Relaxed structures from a DFT study of the etch step (*Si)2(*SiCl)SnCl → the surface without it + SnCl2(g) (SnCl2 leaving, with its neighbour's Cl; Sn in place of the reacting Si atom) on Si(100)-(2×1), with one Cl on each dimer atom

They can include metastable forms, forms that only their symmetry keeps from distorting, and reference structures, such as a clean host or a free molecule. Many lattices were held, and may come from another functional. Learned potentials proposed many of the starting structures, and made any amorphous part.

A slab (8 Cl, 16 H, 55 Si and 1 Sn atoms), relaxed in r2SCAN+rVV10 with the first 32 atoms held:
80
Lattice="10.8715 0 0 0 10.8715 0 0 0 27.5" pbc="T T F"
H 0.805 0.805 6.004
H 6.24 0.804 6
H 1.913 1.913 6.004
H 7.35 1.914 6
H 3.523 3.523 6.004
H 8.958 3.522 6
H 4.63 4.63 6.004
H 10.068 4.632 6
H 0.804 6.24 6
H 6.241 6.241 6.004
H 1.914 7.35 6
H 7.348 7.348 6.004
H 3.522 8.958 6
H 8.959 8.959 6.004
H 4.632 10.068 6
H 10.066 10.066 6.004
Si 0 0 6.927
Si 5.436 0 6.927
Si 2.718 2.718 6.927
Si 8.154 2.718 6.927
Si 0 5.436 6.927
Si 5.436 5.436 6.927
Si 2.718 8.154 6.927
Si 8.154 8.154 6.927
Si 4.077 1.359 8.286
Si 9.513 1.359 8.286
Si 1.359 4.077 8.286
Si 6.795 4.077 8.286
Si 4.077 6.795 8.286
Si 9.513 6.795 8.286
Si 1.359 9.513 8.286
Si 6.795 9.513 8.286
Si 8.135 0.018 9.64
Si 5.457 2.696 9.646
Si 10.862 2.734 9.641
Si 8.163 5.423 9.636
Si 2.695 5.458 9.639
Si 0.022 8.131 9.646
Si 5.42 8.162 9.642
Si 2.732 10.861 9.636
Si 1.374 1.37 10.945
Si 4.068 4.083 10.92
Si 6.782 6.779 10.947
Si 9.513 9.508 10.926
Si 9.507 4.079 11.039
Si 4.074 9.516 11.04
Si 6.8 1.353 11.072
Si 1.363 6.789 11.08
Si 0.003 -0.001 12.248
Si 2.761 2.719 12.276
Si 5.431 5.39 12.276
Si 8.15 8.149 12.252
Si 8.159 2.743 12.441
Si 5.409 10.865 12.441
Si 10.835 5.444 12.452
Si 2.708 8.188 12.452
Si 9.551 1.294 13.7
Si 4.092 1.462 13.746
Si 1.288 3.906 13.675
Si 6.69 4.06 13.746
Si 4.239 6.858 13.676
Si 9.436 6.858 13.747
Si 6.854 9.472 13.705
Si 1.293 9.587 13.746
Si 2.273 0.505 14.923
Si 0.474 2.13 14.947
Si 7.643 5.881 14.923
Si 6.015 7.675 14.946
Si 10.323 8.7 14.943
Si 8.621 10.402 14.906
Si 5.748 2.403 15.173
Sn 2.853 5.291 15.161
Cl 4.389 3.762 16.43
Cl 2.773 0.018 16.863
Cl 0.044 2.701 16.876
Cl 8.12 5.386 16.867
Cl 5.438 8.095 16.875
Cl 10.631 8.394 16.948
Cl 8.172 10.861 16.858
Cl 2.035 6.09 17.18

A slab (8 Cl, 16 H, 55 Si and 1 Sn atoms), relaxed in r2SCAN+rVV10 with the first 32 atoms held:
80
Lattice="10.8715 0 0 0 10.8715 0 0 0 27.5" pbc="T T F"
H 0.805 0.805 6.004
H 6.24 0.804 6
H 1.913 1.913 6.004
H 7.35 1.914 6
H 3.523 3.523 6.004
H 8.958 3.522 6
H 4.63 4.63 6.004
H 10.068 4.632 6
H 0.804 6.24 6
H 6.241 6.241 6.004
H 1.914 7.35 6
H 7.348 7.348 6.004
H 3.522 8.958 6
H 8.959 8.959 6.004
H 4.632 10.068 6
H 10.066 10.066 6.004
Si 0 0 6.927
Si 5.436 0 6.927
Si 2.718 2.718 6.927
Si 8.154 2.718 6.927
Si 0 5.436 6.927
Si 5.436 5.436 6.927
Si 2.718 8.154 6.927
Si 8.154 8.154 6.927
Si 4.077 1.359 8.286
Si 9.513 1.359 8.286
Si 1.359 4.077 8.286
Si 6.795 4.077 8.286
Si 4.077 6.795 8.286
Si 9.513 6.795 8.286
Si 1.359 9.513 8.286
Si 6.795 9.513 8.286
Si 8.134 0.02 9.639
Si 5.486 2.668 9.621
Si 10.86 2.737 9.645
Si 2.687 5.465 9.632
Si 5.418 8.162 9.647
Si 10.865 8.16 9.63
Si 8.17 5.417 9.659
Si 2.736 10.857 9.657
Si 4.099 4.058 10.842
Si 9.496 9.528 10.949
Si 1.38 1.393 10.955
Si 1.324 6.828 11.03
Si 6.768 6.775 10.961
Si 6.817 1.34 11.082
Si 9.529 4.072 11.076
Si 4.085 9.5 11.071
Si 0.003 0.031 12.261
Si 2.806 2.758 12.252
Si 5.394 5.351 12.254
Si 8.125 8.154 12.268
Si 2.69 8.138 12.444
Si 8.165 2.729 12.471
Si 0.017 5.465 12.454
Si 5.437 10.853 12.468
Si 1.722 4.311 13.64
Si 3.887 6.478 13.637
Si 4.133 1.492 13.733
Si 6.653 4.029 13.747
Si 9.417 6.841 13.73
Si 1.309 9.602 13.72
Si 9.626 1.364 13.759
Si 6.787 9.388 13.768
Si 0.718 2.385 14.805
Si 2.311 0.552 14.874
Si 7.583 5.863 14.891
Si 5.75 7.468 14.896
Si 10.374 8.652 14.909
Si 8.661 10.365 14.966
Si 5.671 2.47 15.27
Cl 4.342 3.818 16.56
Cl 2.743 0.099 16.843
Cl 8.099 5.396 16.843
Cl 0.331 2.879 16.862
Sn 2.005 5.163 16.923
Cl 5.255 7.934 16.852
Cl 0.039 8.132 16.857
Cl 8.285 10.777 16.948
Cl 2.268 4.965 19.261

A slab (8 Cl, 16 H, 55 Si and 1 Sn atoms), relaxed in r2SCAN+rVV10 with the first 32 atoms held:
80
Lattice="10.8715 0 0 0 10.8715 0 0 0 27.5" pbc="T T F"
H 0.805 0.805 6.004
H 6.24 0.804 6
H 1.913 1.913 6.004
H 7.35 1.914 6
H 3.523 3.523 6.004
H 8.958 3.522 6
H 4.63 4.63 6.004
H 10.068 4.632 6
H 0.804 6.24 6
H 6.241 6.241 6.004
H 1.914 7.35 6
H 7.348 7.348 6.004
H 3.522 8.958 6
H 8.959 8.959 6.004
H 4.632 10.068 6
H 10.066 10.066 6.004
Si 0 0 6.927
Si 5.436 0 6.927
Si 2.718 2.718 6.927
Si 8.154 2.718 6.927
Si 0 5.436 6.927
Si 5.436 5.436 6.927
Si 2.718 8.154 6.927
Si 8.154 8.154 6.927
Si 4.077 1.359 8.286
Si 9.513 1.359 8.286
Si 1.359 4.077 8.286
Si 6.795 4.077 8.286
Si 4.077 6.795 8.286
Si 9.513 6.795 8.286
Si 1.359 9.513 8.286
Si 6.795 9.513 8.286
Si 8.134 0.019 9.638
Si 5.486 2.668 9.621
Si 10.864 2.735 9.647
Si 2.688 5.467 9.632
Si 5.417 8.165 9.646
Si 10.865 8.161 9.63
Si 8.168 5.418 9.658
Si 2.737 10.855 9.659
Si 4.095 4.055 10.841
Si 9.497 9.529 10.948
Si 1.379 1.385 10.96
Si 1.326 6.83 11.03
Si 6.761 6.774 10.956
Si 6.816 1.339 11.082
Si 9.527 4.07 11.071
Si 4.082 9.497 11.078
Si 0.001 0.028 12.268
Si 2.802 2.76 12.253
Si 5.395 5.346 12.252
Si 8.124 8.151 12.26
Si 0.019 5.463 12.445
Si 8.176 2.717 12.467
Si 2.689 8.136 12.455
Si 5.426 10.863 12.471
Si 1.686 4.274 13.639
Si 3.841 6.43 13.639
Si 4.128 1.506 13.746
Si 6.667 4.024 13.732
Si 9.428 6.847 13.718
Si 1.315 9.612 13.732
Si 9.643 1.37 13.768
Si 6.793 9.402 13.757
Si 5.773 7.438 14.802
Si 2.297 0.575 14.89
Si 0.692 2.411 14.897
Si 7.607 5.847 14.872
Si 10.375 8.655 14.911
Si 8.663 10.369 14.967
Si 5.681 2.494 15.27
Cl 4.341 3.841 16.546
Cl 2.773 0.054 16.839
Cl 8.065 5.424 16.843
Cl 0.223 2.904 16.853
Sn 2.981 6.179 16.885
Cl 5.282 7.828 16.858
Cl 0.015 8.112 16.86
Cl 8.246 10.753 16.946
Cl 3.144 5.894 19.224

A slab (8 Cl, 16 H, 55 Si and 1 Sn atoms), relaxed in r2SCAN+rVV10 with the first 32 atoms held:
80
Lattice="10.8715 0 0 0 10.8715 0 0 0 27.5" pbc="T T F"
H 0.805 0.805 6.004
H 6.24 0.804 6
H 1.913 1.913 6.004
H 7.35 1.914 6
H 3.523 3.523 6.004
H 8.958 3.522 6
H 4.63 4.63 6.004
H 10.068 4.632 6
H 0.804 6.24 6
H 6.241 6.241 6.004
H 1.914 7.35 6
H 7.348 7.348 6.004
H 3.522 8.958 6
H 8.959 8.959 6.004
H 4.632 10.068 6
H 10.066 10.066 6.004
Si 0 0 6.927
Si 5.436 0 6.927
Si 2.718 2.718 6.927
Si 8.154 2.718 6.927
Si 0 5.436 6.927
Si 5.436 5.436 6.927
Si 2.718 8.154 6.927
Si 8.154 8.154 6.927
Si 4.077 1.359 8.286
Si 9.513 1.359 8.286
Si 1.359 4.077 8.286
Si 6.795 4.077 8.286
Si 4.077 6.795 8.286
Si 9.513 6.795 8.286
Si 1.359 9.513 8.286
Si 6.795 9.513 8.286
Si 8.14 0.015 9.632
Si 5.472 2.679 9.622
Si 2.686 5.47 9.636
Si 0.002 8.152 9.628
Si 5.408 8.165 9.648
Si 10.865 2.739 9.651
Si 8.171 5.418 9.656
Si 2.733 10.86 9.656
Si 4.087 4.062 10.864
Si 9.51 9.523 10.936
Si 1.378 1.384 10.968
Si 1.333 6.834 11.045
Si 6.761 6.772 10.952
Si 6.81 1.341 11.054
Si 9.543 4.092 11.075
Si 4.058 9.493 11.074
Si 8.13 8.151 12.234
Si 0.013 0.006 12.268
Si 2.758 2.8 12.276
Si 5.36 5.389 12.268
Si 8.175 2.716 12.421
Si 5.425 10.859 12.431
Si 0.035 5.476 12.478
Si 2.681 8.143 12.484
Si 9.643 1.385 13.705
Si 4.121 1.48 13.718
Si 6.691 4.024 13.701
Si 1.692 4.315 13.75
Si 3.839 6.469 13.728
Si 9.42 6.864 13.719
Si 6.775 9.39 13.7
Si 1.304 9.603 13.791
Si 2.271 0.614 14.891
Si 0.64 2.411 14.914
Si 4.79 3.387 14.946
Si 7.602 5.856 14.858
Si 5.797 7.466 14.852
Si 10.27 8.722 14.911
Si 8.581 10.445 14.891
Cl 8.031 0.074 16.812
Cl 10.857 2.659 16.842
Cl 8.069 5.368 16.805
Sn 2.528 7.632 16.764
Cl 2.775 0.212 16.86
Cl 5.514 7.985 16.862
Cl 10.541 8.271 16.945
Cl 2.153 5.272 17.115
Cl 2.659 8.208 19.063

A slab (6 Cl, 16 H and 55 Si atoms), relaxed in r2SCAN+rVV10 with the first 32 atoms held:
77
Lattice="10.8715 0 0 0 10.8715 0 0 0 27.5" pbc="T T F"
H 0.805 0.805 6.004
H 6.24 0.804 6
H 1.913 1.913 6.004
H 7.35 1.914 6
H 3.523 3.523 6.004
H 8.958 3.522 6
H 4.63 4.63 6.004
H 10.068 4.632 6
H 0.804 6.24 6
H 6.241 6.241 6.004
H 1.914 7.35 6
H 7.348 7.348 6.004
H 3.522 8.958 6
H 8.959 8.959 6.004
H 4.632 10.068 6
H 10.066 10.066 6.004
Si 0 0 6.927
Si 5.436 0 6.927
Si 2.718 2.718 6.927
Si 8.154 2.718 6.927
Si 0 5.436 6.927
Si 5.436 5.436 6.927
Si 2.718 8.154 6.927
Si 8.154 8.154 6.927
Si 4.077 1.359 8.286
Si 9.513 1.359 8.286
Si 1.359 4.077 8.286
Si 6.795 4.077 8.286
Si 4.077 6.795 8.286
Si 9.513 6.795 8.286
Si 1.359 9.513 8.286
Si 6.795 9.513 8.286
Si 8.138 0.016 9.633
Si 5.48 2.673 9.619
Si 10.863 2.742 9.649
Si 2.685 5.468 9.636
Si 5.412 8.163 9.648
Si 10.869 8.156 9.628
Si 8.169 5.416 9.658
Si 2.737 10.856 9.658
Si 4.096 4.057 10.852
Si 9.499 9.524 10.94
Si 1.378 1.387 10.958
Si 1.323 6.831 11.039
Si 6.767 6.775 10.957
Si 6.814 1.34 11.063
Si 9.535 4.084 11.078
Si 4.07 9.49 11.079
Si 0.002 0.023 12.253
Si 2.775 2.787 12.261
Si 5.365 5.379 12.26
Si 8.13 8.151 12.254
Si 8.177 2.71 12.444
Si 5.444 10.849 12.443
Si 0.018 5.476 12.471
Si 2.676 8.137 12.471
Si 9.648 1.375 13.735
Si 4.122 1.461 13.717
Si 6.693 4.034 13.715
Si 1.698 4.314 13.7
Si 3.841 6.458 13.698
Si 9.418 6.862 13.739
Si 6.779 9.378 13.736
Si 1.291 9.61 13.739
Si 2.274 0.58 14.883
Si 0.678 2.417 14.901
Si 4.795 3.361 14.944
Si 7.575 5.881 14.882
Si 5.738 7.476 14.9
Si 10.344 8.683 14.94
Si 8.627 10.399 14.927
Cl 2.764 0.108 16.833
Cl 0.138 2.813 16.849
Cl 8.042 5.387 16.832
Cl 5.338 8.022 16.845
Cl 8.111 0.044 16.857
Cl 10.839 8.186 16.878
